DFT results

Formula; Space group; Method; Direct-transition absorption onset at α = 1 × 10⁴ cm⁻¹ [eV]; Calculated onset energy in excess of the band gap Eg [eV]; Direct-transition absorption onset at α = 10 × 10⁴ cm⁻¹ [eV]; Absorption coefficient at 589 nm from direct transitions [per μm]; Ideal PCE at 0.5 μm absorber thickness (direct transitions only) [%]
C12H16AgBF4N4O2; P-4; r2SCAN+rVV10 shifted to the HSE06 gap; 6.62; 0.03; 6.73; 0.00; 0.0
KCa2AtO6; R3; r2SCAN shifted to the HSE06 gap; 3.27; 0.37; 3.42; 0.00; 2.3
Na2CeCrF8; P-1; r2SCAN+U shifted to the HSE06 gap; 3.56; 0.03; 8.42; 0.00; 0.5
BaPb4Cl10; R-3m; r2SCAN shifted to the HSE06 gap + SOC; 4.29; 0.61; 4.47; 0.00; 0.0
BaLa2F8; C2/m; r2SCAN shifted to the HSE06 gap; 9.43; 0.04; 9.60; 0.00; 0.0
C11H10Br2O3; P21; r2SCAN+rVV10 shifted to the HSE06 gap; 3.42; 0.17; 3.70; 0.00; 1.7
FeSe2O5; Pbcn; r2SCAN+U shifted to the HSE06 gap; 2.98; 0.15; 4.67; 0.00; 3.9
CBrF3 (bromotrifluoromethane); P2_1/c; r2SCAN+rVV10 shifted to the HSE06 gap; 6.57; 0.10; 6.80; 0.00; 0.0
SrAg2GeF8; P2/m; r2SCAN shifted to the HSE06 gap; 4.93; 1.22; 7.04; 0.00; 0.0
Zn2FeSbO6; R3; r2SCAN+U shifted to the HSE06 gap; 3.84; 0.21; 3.99; 0.00; 0.2
Sr2MnPaO6; I4/mmm; r2SCAN+U shifted to the HSE06 gap; 3.16; 0.23; 4.81; 0.00; 2.3
Zr2TiSnO8; P2; r2SCAN shifted to the HSE06 gap; 4.78; 0.16; 5.13; 0.00; 0.0
MgAsS3; C2/m; r2SCAN+rVV10 shifted to the HSE06 gap; 3.39; 0.22; 3.61; 0.00; 1.7
SrO2; I4/mmm; r2SCAN shifted to the HSE06 gap; 5.28; 0.60; 5.71; 0.00; 0.0
Na3SnSi3O9F; C2/m; r2SCAN shifted to the HSE06 gap; 6.68; 0.70; 7.32; 0.00; 0.0
C26H20O4; P-1; r2SCAN+rVV10 shifted to the HSE06 gap; 4.99; 0.07; 5.23; 0.00; 0.0
K3Na2I5; Immm; r2SCAN shifted to the HSE06 gap + SOC; 4.54; 0.04; 5.67; 0.00; 0.0
Li2SiSe3; Cmc21; r2SCAN shifted to the HSE06 gap; 3.51; 0.23; 3.91; 0.00; 1.1
NaLa5S8; I-4; r2SCAN shifted to the HSE06 gap; 3.10; 0.26; 3.44; 0.00; 4.2
K3La2CeS6; C2/m; r2SCAN+rVV10 shifted to the HSE06 gap; 3.14; 0.11; 5.40; 0.00; 2.1
CsRh(SO4)2; P-3; r2SCAN shifted to the HSE06 gap; 4.01; 0.02; 4.15; 0.00; 0.0
PbAcO2Cl; I4mm; r2SCAN+rVV10 shifted to the HSE06 gap; 4.21; 0.56; 4.56; 0.00; 0.0
CsGeB3O7; Pna21; r2SCAN shifted to the HSE06 gap; 7.31; 0.60; 7.98; 0.00; 0.0
Ba4Sb2O9; P63/mmc; r2SCAN shifted to the HSE06 gap; 5.21; 0.51; 5.98; 0.00; 0.0